Simulation summary

spinel CdIn2Se4 (Fd-3m) | hybrid DFT (HSE06) | magnetization M 0.00 μ_B/atom
CuPt-ordered In0.5Al0.5P (R3m) | r2SCAN+rVV10 | magnetization M 0.00 μ_B/atom